r2SCAN gives β-Nb2C(10-10) surface an E_vac − EF of 3.3 eV. PBEsol gives TbNi4Cu (Cmmm) an average volume per atom of 13 Å³ per atom. r2SCAN predicts that Sr5Cu2O8 (I4/mmm) has a magnetization M of 0.0 Bohr magnetons per atom. r²SCAN, harmonic predicts that TiS (P63/mmc) has a lowest zone-center optical phonon frequency from r2SCAN (imaginary modes shown as negative) of 244 cm^-1, a largest vibrational wavenumber at the Brillouin-zone centre (r2SCAN, LO shift omitted) of 347 cm^-1, a lowest r2SCAN phonon frequency at zone-boundary points q = G/2 (negative if imaginary) of 66 cm^-1, a max. imag. phonon freq. (r2SCAN, listed as negative, 0 if none) of 0 cm^-1, a highest lattice vibrational frequency from the r2SCAN meta-GGA of 381 cm^-1 and a r²SCAN mean phonon frequency of 259 cm^-1. r2SCAN predicts that Mo3Ir5(001) surface (Amm2) has a surface energy γ of 2.9 J m-2. r²SCAN+rVV10 gives KCaAs (P4/nmm) (elements: metals) a ΔE for the lowest-energy site swap of two unlike atoms of 1.64 eV. a learned potential, harmonic, on a structure that the potential relaxed and DFT didn't gives Ti(CO3)2 (P21/c) a lowest zone-center optical phonon frequency (MLIP, imaginary shown as negative) of 17 cm^-1, a MLIP highest zone-center phonon frequency without the non-analytical correction of 1635 cm^-1, a lowest cell-doubling zone-boundary phonon frequency (MLIP, imaginary modes shown as negative) of 48 cm^-1, a largest imaginary phonon frequency from a machine-learning potential (given as negative, 0 if none) of 0 cm^-1, a maximum phonon frequency (machine-learning potential) of 1722 cm^-1 and a MLIP-predicted mean phonon wavenumber of 609 cm^-1. r2SCAN predicts that MnFeGa (P63/mmc) has an average volume per atom of 13 Å³ per atom. HSE06+D3 predicts that ZnPSeS2 (C2/m) has an E_form of -0.5 eV/atom. r2SCAN gives Cr4Al (I4/m) an E_form of -0.1 eV/atom. r2SCAN gives La5Pb3 (P63/mcm) a bulk elastic modulus of 47 GPa. r²SCAN+rVV10 gives Er2CoGe6 (Cmce) a theoretical density of 8.37 g/cm^3, an energy relative to competing phases of -29 meV per atom and an electronic density of states at the Fermi level N(EF) of 0.31 per eV per atom. HSE06 predicts that phenacite-type Li2MoO4 has a calculated Eg^dir of 6.00 eV and a calculated energy gap including spin-orbit interaction of 5.95 eV. r²SCAN+U gives NaCa9Ti9TaSi10O50 (P1) an average volume per atom of 12 Å³ per atom. r2SCAN gives the Ni_i defect in Sc4C3 (I-43d) a volume occupied by a single inserted Ni atom of 19.9 Å³ and a Ni-induced change in net cell magnetic moment (one atom added) of 0.00 μB. r2SCAN predicts that ScZrN2 (P4/mmm) has a shear modulus μ of 179 GPa and an E of 431 GPa. DD-r²SCANH with spin-orbit coupling gives La2SiO4(CN2) (P21/c) a calculated VBM–CBM gap of 6.6 eV. r²SCAN+rVV10 predicts that Y3ReC3 (Cmcm) has an E_form of -0.5 eV/atom. RPBE gives the (010) face of cobaltite (CoAsS) (remark: on (010), C next to Co, O to S) an activation barrier Ea for dissociating gaseous CO2 on the surface, calculated with the RPBE functional of 2.767 eV, a DFT-RPBE energy of side-by-side CO2 dissociation products of 1.29 eV and a DFT-RPBE transition state energy for dissociative chemisorption of CO2 of 2.77 eV. HSE06 predicts that Mg4Sb2O9 (P-3c1) has a magnetization M of 0.0 Bohr magnetons per atom. r²SCAN+rVV10 gives rock salt InN a bulk elastic modulus of 191 GPa. In the lab, it shows a bulk modulus of 170 GPa (rocksalt). r2SCAN gives Hg8Cd7TcTe8S8 (P1) an E_form of -0.3 eV/atom. a hydrogen-like model (on r²SCAN's band mass) predicts that the Cu_i defect in MgTa2N4 (Cmcm) (remark: a hydrogen-like estimate) has a defect donor level below the conduction band edge of 0.00 eV. r2SCAN predicts that Sr3Ga2O6 (P21/c) has a bulk elastic modulus of 70 GPa.